rVV10 gives FeTa2S6 (iron tantalum sulfide) (C2/m, no. 12) a frequency of the lowest Γ-point optical mode (negative values denote imaginary frequencies) of -47.89 cm⁻¹.
MACE-MPA-0 (machine-learned potential) gives Ti6NO2 (P-31m) a frequency of the lowest Γ-point optical mode (negative values denote imaginary frequencies) of 141.9 cm⁻¹.